DFT results

formula, symmetry, case, theory, remark, result
orthorhombic Ni₆SbSn, No. 25, (001) slab, RPBE, -, adsorption energy of OH by RPBE 0.47 eV; adsorption energy of Cl by RPBE -0.50 eV; adsorption energy of Cl less that of OH by RPBE -0.975 eV
hexagonal CuSnTi, No. 186, (0001) slab, RPBE, -, adsorption energy of OH by RPBE -1.75 eV; adsorption energy of Cl by RPBE -2.38 eV; adsorption energy of Cl less that of OH by RPBE -0.631 eV
MnGa2, P4/mmm, (100) surface, RPBE, -, adsorption energy of OH by RPBE -0.27 eV; adsorption energy of OOH by RPBE 2.99 eV; adsorption energy of OH less that of OOH by RPBE -3.255 eV
tetragonal AlAu₃Pd₄, No. 139, (114) slab, RPBE, -, adsorption energy of OH by RPBE -0.19 eV; adsorption energy of OOH by RPBE 3.33 eV; adsorption energy of OH less that of OOH by RPBE -3.524 eV
tetragonal Co₂HoSi₂, No. 139, (001) slab, RPBE, -, adsorption energy of OH by RPBE -1.45 eV; adsorption energy of Cl by RPBE -2.24 eV; adsorption energy of Cl less that of OH by RPBE -0.793 eV
orthorhombic Cu₂PbY₂, No. 65, -, RPBE, −1.69 eV and −1.88 eV on other faces, adsorption energy of OH by RPBE -1.60 eV
orthorhombic CuIrO₄, No. 65, (010) slab, RPBE, relaxed again to a b axis 21% longer than its try's, adsorption energy of OH by RPBE 2.08 eV; adsorption energy of OOH by RPBE 4.86 eV; adsorption energy of OH less that of OOH by RPBE -2.78 eV
trigonal Ni₁₀P₃Sn, No. 164, (0001) slab, RPBE, -, adsorption energy of OH by RPBE -0.36 eV; adsorption energy of Cl by RPBE -1.20 eV; adsorption energy of Cl less that of OH by RPBE -0.841 eV
tetragonal CuLiPd, No. 99, (110) slab, RPBE, relaxed again to a volume 8% larger than its try's, adsorption energy of OH by RPBE -0.68 eV
monoclinic AlScZn₁₁, No. 12, -, RPBE, −0.96 eV on another face, adsorption energy of OH by RPBE -1.22 eV
triclinic Cu₂Mo₃Se₄, No. 2, "(001) slab, slab: large", RPBE, -, adsorption energy of OH by RPBE -0.032 eV
orthorhombic CuNi₂Ti, No. 59, -, RPBE, −0.99 eV on another face, adsorption energy of OH by RPBE -0.51 eV
AgAsSe, Pnma, (100) surface, RPBE, relaxed again to a b axis 7% longer than its try's, adsorption energy of OH by RPBE 1.06 eV; adsorption energy of OOH by RPBE 4.64 eV; adsorption energy of OH less that of OOH by RPBE -3.588 eV
DyNi3As2, C2/m, (11-3) surface, RPBE, -, adsorption energy of OH by RPBE -0.79 eV; adsorption energy of Cl by RPBE -1.49 eV; adsorption energy of Cl less that of OH by RPBE -0.697 eV
monoclinic AsCu₃SSe₃, No. 8, -, RPBE, -, adsorption energy of OH by RPBE 0.60 eV; adsorption energy of OOH by RPBE 4.07 eV; adsorption energy of OH less that of OOH by RPBE -3.47 eV
cubic PbPtTe, No. 198, (201) slab, RPBE, -, adsorption energy of OH by RPBE 0.22 eV; adsorption energy of OOH by RPBE 3.50 eV; adsorption energy of OH less that of OOH by RPBE -3.276 eV